{"compound": "amorphous HfO2 with a surface fluorine density of 6.7 nm⁻²", "system": "F atom (in ClF; bonded to Cl, and to Hf of the surface) of reacted ClF3 (split into ClF2 (on Hf) and F (on Hf)), adsorbed at a surface density of 0.84 × 10¹⁴ per cm²", "method": "HSE06 ΔSCF on r2SCAN+rVV10 geometries", "remark": "its lab check passed, but had no case like this; one small patch, and a learned potential made the glass; the surface is metastable, as it has a lower form; other products may be lower; less sure, as electrons probably drifted into a level that the hole pulls down", "F 1s binding energy (referenced to the vacuum level of the adsorbate-free surface, calibrated to one measured line) [eV]": 690.95}
{"compound": "clean (111) facet of bixbyite-structured In2O3", "system": "F atom (in F5W; bonded to W; F-W 1.88 Å) of reacted WF6 (split into F5W (on In and O) and F (on In)), adsorbed at a surface density of 0.56 × 10¹⁴ per cm²", "method": "PBEsol ΔSCF on r2SCAN+rVV10 geometries", "remark": "its lab check passed, but had no case like this; other products may be lower; less sure, as electrons probably drifted into a level that the hole pulls down", "F 1s binding energy (referenced to the vacuum level of the adsorbate-free surface, calibrated to one measured line) [eV]": 690.27}
{"compound": "hydroxyl-terminated α-Al2O3(0001) at a bridging OH coverage of 15.3 nm⁻²", "system": "F atom (in a molecule with no bond to the surface; bonded to Cl; accepting 2 H bonds from O; one of 2 alike) of intact adsorbed ClF3, adsorbed at a surface density of 0.73 × 10¹⁴ per cm²", "method": "r2SCAN ΔSCF on r2SCAN+rVV10 geometries", "remark": "its lab check passed, but had no case like this; less sure, as electrons probably drifted into a level that the hole pulls down", "F 1s binding energy (referenced to the vacuum level of the adsorbate-free surface, calibrated to one measured line) [eV]": 689.36}